Q: What does MACE-MPA-0 (machine-learned potential) give for hexagonal close-packed Ni?
A: The structural energy difference ΔE relative to the bcc phase is -70.34 meV atom⁻¹.

Task: estimate the MEAM (force field) result for Co (space group Fm-3m) (starting from cubic close packing).
Answer: structural energy difference ΔE relative to the bcc phase -43.68 meV atom⁻¹

Q: What does r²SCAN give for fcc Nb (remark: doubtful: it includes the strain energy of another functional's geometry)?
A: The structural energy difference ΔE relative to the bcc phase is 326.6 meV atom⁻¹.

Q: What does PET-OMAD-S (machine-learned potential) give for hcp Ta?
A: The structural energy difference ΔE relative to the bcc phase is 269.1 meV atom⁻¹.

Q: What does EAM (force field) give for Na (space group P63/mmc)?
A: The structural energy difference ΔE relative to the bcc phase is -3.23 meV atom⁻¹.

Task: estimate the PET-OMAD-S (machine-learned potential) result for 4H-Ag (space group P63/mmc).
Answer: structural energy difference ΔE relative to the bcc phase -30.72 meV atom⁻¹

Q: What does PET-OMat-S (machine-learned potential) give for Be (space group P63/mmc)?
A: The structural energy difference ΔE relative to the bcc phase is -85.70 meV atom⁻¹.

Task: estimate the MACE-MPA-0 (machine-learned potential) result for hcp Li (space group P63/mmc).
Answer: structural energy difference ΔE relative to the bcc phase 1.40 meV atom⁻¹

Task: estimate the MACE-MPA-0 (machine-learned potential) result for α-Zr (space group P63/mmc).
Answer: structural energy difference ΔE relative to the bcc phase -91.86 meV atom⁻¹

Q: What does AM05 give for face-centered cubic Ba (remark: doubtful: it includes the strain energy of another functional's geometry)?
A: The structural energy difference ΔE relative to the bcc phase is 17.70 meV atom⁻¹.

Q: What does MEAM (force field) give for hcp Mo (remark: doubtful: it relaxed to a cell whose proportions differ from the given one's by over 8%)?
A: The structural energy difference ΔE relative to the bcc phase is 119.9 meV atom⁻¹.

Q: What does GFN1-xTB (tight binding) give for hcp Cu (space group P63/mmc)?
A: The structural energy difference ΔE relative to the bcc phase is -19.67 meV atom⁻¹.